First-principles data

hcp yttrium, -1.5% biaxial strain parallel to (112̄0) | PBEsol+SOC | density of states within about 0.2 eV of the Fermi energy: 1.895 states/eV per atom | avg. Fermi velocity v_F: 2.675 10⁵ m/s
LiCu₂Al [#225] | WC | density of states within about 0.2 eV of the Fermi energy: 0.275 states/eV per atom | avg. Fermi velocity v_F: 11.01 10⁵ m/s